## rhombohedral Bi2 In1 Se4 in R3̄m, ultrathin sheet, 1 layer
r2SCAN+D3(BJ) results
cleavage energy E_cl: 0.34 J/m^2

## orthorhombic zirconium tetrafluoride (ZrF₄) in Ccce, ultrathin sheet, 1 layer
rVV10 results
cleavage energy E_cl: 0.27 J/m^2

## trigonal Al1 Cl1 S1 in P3m1, ultrathin sheet, 2 layers
LDA results
cleavage energy E_cl: 0.22 J/m^2

## trigonal C6 Fe1 N6 Pb2 in P3̄, ultrathin sheet, 1 layer
r2SCAN+rVV10 results
cleavage energy E_cl: 0.69 J/m^2

## orthorhombic S4 V1 W1 in Pmma, ultrathin sheet, 2 layers
rev-vdW-DF2 results
cleavage energy E_cl: 0.43 J/m^2

## orthorhombic Mo1 Se1 Te1 in Imm2, ultrathin sheet, 2 layers
r2SCAN+rVV10 results
cleavage energy E_cl: 0.38 J/m^2

## Ga2SeS in R3m, sheet, 3 layers
r2SCAN+D3(BJ) results
cleavage energy E_cl: 0.28 J/m^2

## Hf3VSe6Te2 in Pm, sheet, 2 layers
r2SCAN+D3(BJ) results
remark: doubtful: the run may have ended in a false, metastable or unconverged electronic or spin state
cleavage energy E_cl: 0.38 J/m^2